When Mn substituting for Al at the 180° domain wall on (11-20) in wurtzite AlN (the armchair inversion boundary, charge -1, one defect per 107 Å² of wall) is calculated with r2SCAN+rVV10 (remark: not checked against measurements; uncorrected for its images' field, which can attract the wall), the binding energy of the defect to the domain wall, positive for attraction is 0.020 eV and the absolute domain-to-domain energy difference of the defect is 0.000 eV.
When Hf substituting for Zn at the 180° domain wall on (21-30) in wurtzite ZnO (an IDB* with a kink every 2½ cells, whose step moves those kinks, charge +2, one defect per 89 Å² of wall) is calculated with PBEsol on r2SCAN+rVV10 geometries (remark: not checked against measurements; uncorrected for its images' field, which can attract the wall), the binding energy of the defect to the domain wall, positive for attraction is 0.288 eV and the absolute domain-to-domain energy difference of the defect is 0.001 eV.
We ran HSE06 on r2SCAN+rVV10 geometries on F in place of O at the 180° domain wall on (21-30) in wurtzite ZnO (an IDB* with a kink every 2½ cells, whose step moves those kinks, charge +1, one defect per 89 Å² of wall) (remark: not checked against measurements; uncorrected for its images' field, which can attract the wall) and found that its binding energy of the defect to the domain wall, positive for attraction is 0.144 eV and its absolute domain-to-domain energy difference of the defect is 0.003 eV.
When interstitial H in the +1 charge state bonded to N at a (21-30) 180° domain wall in wurtzite-phase AlN (an IDB* with a kink every 2½ cells, whose step moves those kinks, charge +1, one defect per 123 Å² of wall) is calculated with PBEsol on r2SCAN+rVV10 geometries (remark: not checked against measurements; uncorrected for its images' field, which can attract the wall), the binding energy of the defect to the domain wall, positive for attraction is 0.551 eV and the absolute domain-to-domain energy difference of the defect is 0.000 eV.
When Mg_Hf at the 180° domain wall on (100) in polar orthorhombic HfO2 (space group Pca2_1) (with the tetragonal pattern kept and the polar layers in register, charge -2, defect at (0, 0, 0) of the non-polar parent's cell, one defect per 51 Å² of wall) is calculated with HSE06 on r2SCAN+rVV10 geometries (remark: not checked against measurements; the fixed cell favours places midway through a step; uncorrected for its images' field, which can attract the wall), the binding energy of the defect to the domain wall, positive for attraction is 0.015 eV.
When substitutional La on the Hf site with a paired O vacancy at the 180° domain boundary on the (010) plane in polar Pca2₁ Hf0.5Zr0.5O2 (with the tetragonal pattern reversed and the polar layers in register, which is locally Pbca, cations ordered in planes that alternate along c, charge +1, defect at (0, 0, 0) and (0.25, -0.25, 0.25) of the non-polar parent's cell, 3-fold O site, one defect per 53 Å² of wall) is calculated with r2SCAN on r2SCAN+rVV10 geometries (remark: not checked against measurements; the defect's form is only metastable; a lower form, in which an atom hops or much of the host moves, isn't counted; uncorrected for its images' field, which can attract the wall), the binding energy of the defect to the domain wall, positive for attraction is 0.069 eV.